Simulation summary

The C$_\text{N}$–B$_\text{N}$ complex in h-BN was studied in DFT-r2SCAN (remark: B_N–C_N(+3) may not be converged), where its transition level ε(3+/1+) measured from the VBM equals -0.52 eV.

V$_\text{Cu}$ in orthorhombic Cu$_2$GeS$_3$ (space group Imm2) was studied in DFT-HSE06, where its transition level ε(0/1−) measured from the VBM equals 0.04 eV and its transition level ε(0/1−) measured down from the CBM equals 0.61 eV.

Within r2SCAN with HSE06 band edges, Se$_\text{P}$ in orthorhombic Cd$_2$GeP$_4$ (space group Pnma) (Wyck. 4c, x/a = 0.1, y/b = 0.25, z/c = 0.96) is found to have a transition level ε(1+/0) measured from the VBM of 1.24 eV and a transition level ε(1+/0) measured down from the CBM of 0.02 eV.

monoclinic YBiO$_4$(010) (space group P2/c) (terminated by 2 O over Y, from the bulk band edges) was studied in DFT-HSE06, where its IP equals 8.7 eV.

Within r2SCAN+rVV10 with HSE06 band edges, Br$_\text{Te}$ in monoclinic LaGaTe$_2$ (space group P2$_1$/m) (Wyckoff 2e, fractional coordinates (0.7, 0.25, 0.42), defect formation energy minimized over allowed chemical potentials) is found to have a defect formation energy at the valence band maximum (q = +1) of -0.10 eV and a defect formation energy at the valence band maximum (q = 0) of 1.42 eV.

Within r2SCAN with HSE06 band edges, sellaite (MgF$_2$) (remark: only lower bounds) is found to have a p-type pinning level above the valence band edge of -0.34 eV and an E$_C$ − E$_F$ at the n-type dopability limit of -0.10 eV.

Sn$_\text{Ge}$ in zinc-blende GeSi (space group F$\bar{4}$3m) (growth conditions giving the lowest defect formation energy) was studied in r2SCAN with HSE06 band edges, where its defect formation energy at the valence band maximum (q = 0) equals 0.59 eV.

Within r2SCAN with HSE06 band edges, indium-site vanadium in orthorhombic BiInO$_3$ (space group Pna2$_1$) (growth conditions giving the lowest defect formation energy) is found to have a defect formation energy at the valence band maximum (q = +2) of -2.88 eV, a defect formation energy at the valence band maximum (q = +1) of -0.92 eV, a defect formation energy at the valence band maximum (q = 0) of 1.53 eV, a defect formation energy at the valence band maximum (q = -1) of 4.70 eV, a defect formation energy at the valence band maximum (q = -2) of 8.78 eV and a defect formation energy at the valence band maximum (q = -3) of 12.14 eV.

Mg$_\text{Ga}$ in trigonal Sr$_3$Ga$_3$SbSi$_2$O$_{14}$ (space group P321) (growth conditions giving the lowest defect formation energy) was studied in r2SCAN with HSE06 band edges (remark: further charges may be stable), where its defect formation energy at the valence band maximum (q = 0) equals 1.49 eV and its defect formation energy at the valence band maximum (q = -1) equals 3.21 eV.

Within DFT-HSE06, O$_\text{P}$ in cubic Mg$_3$Si$_6$P$_8$ (space group P4$_3$32) (reduced coordinates (0.11, 0.14, 0.38), position 24e) is found to have a transition level ε(1+/1−) measured from the VBM of 1.88 eV and a transition level ε(1+/1−) measured down from the CBM of 0.81 eV.

Within DFT-r2SCAN, tetragonal CaCo$_2$Si$_2$(101) (space group I4/mmm) (terminated by Si over Co) is found to have a surface energy γ of 2.0 J/m^2.

Within DFT-r2SCAN, tetragonal double perovskite Sr$_2$GaSbO$_6$(001) (terminated by Sr$_2$O$_2$ over GaSbO$_4$, from the bulk band edges) is found to have an electron affinity (EA) of 1.9 eV.